Computed values

formula; case; functional; remark; stiffness coefficient C11 [GPa]; stiffness coefficient C22 [GPa]; stiffness coefficient C33 [GPa]; stiffness coefficient C23 [GPa]; stiffness coefficient C13 [GPa]; stiffness coefficient C12 [GPa]
aluminum- and scandium-doped Pca2_1 Hf₀.₅Zr₀.₅O₂ with the two dopants on 3.12% and 3.12% of the cation sites respectively and 1.56% of the O sites vacant for charge compensation; zero external stress, one Hf₁₅Zr₁₅AlScO₆₃ SQS supercell, one domain, index 1 for the long axis and 3 for the polar axis, pointing along P relative to fluorite; r2SCAN+rVV10; not checked against measurements; 351; 391; 392; 129; 105; 137